Formula; Space group; System; Functional; Ir Mössbauer isomer shift with respect to iridium metal [mm/s]
SrMg2Ir2B; P4/mmm; 193Ir Mössbauer spectrum; r2SCAN meta-GGA; 0.08